{"formula": "Mn₃CrZrHf", "sg": "R3m, no. 160", "xc": "DFT (r2SCAN)", "remark": "doubtful: it includes the strain energy of another functional's geometry", "enthalpy of mixing ΔH_mix from the R3̄m end members Zr₂CrMn₃ and Hf₂CrMn₃ [meV per atom]": 1.581}